Simulation summary

Calculations on ordered LaAu2In0.5Ga1.5 (P-4m2) with r²SCAN yield a modulus of rigidity of 29.5 GPa, an E of 80.3 GPa, a Poisson's ratio of 0.36, a D_calc of 10.7 g/cm³, an inverse volume compressibility of 96.5 GPa and a universal anisotropy index A^U of 0.77.
Calculations on Nb2Ru5GaB2 (P4/mbm) with r²SCAN yield a real dielectric function ε1(633 nm) of 17 and an imaginary part of the relative permittivity at 633 nm of 29.